We ran HSE06 hybrid DFT on Ba2AgAuAs2 (P-3m1) and found that its theoretical density is 7.27 g/cm³ and its formation energy ΔEcp relative to the most competing phases is 3 meV per atom.
When FeF₃ (iron(III) fluoride) (R32) (transition: Curie) is calculated with r2SCAN+U fit to orders, the MFA Curie temperature from a fit to different magnetic orderings is 577 K, the paramagnetic Curie temperature θp by total-energy mapping of magnetic orders is -516 K, the magnon bandwidth from energy mapping is 69 meV and the spin wave stiffness coefficient from exchange constants fitted to spin configurations is 541 meV Å². Measurements on FeF3 (rhombohedral, R-3c) find a Curie-Weiss temperature of -600 K (approximate).
We ran HSEsol on AlInS₃ (P6₁) and found that its computed Eg^dir is 3.57 eV, its theoretical density is 3.42 g/cm³ and its formation energy ΔEcp relative to the most competing phases is 10 meV per atom.
We ran r2SCAN+D3 on CaGa₂Se₄ (calcium selenogallate) (Cc) and found that its ΔEf is -1.14 eV per atom.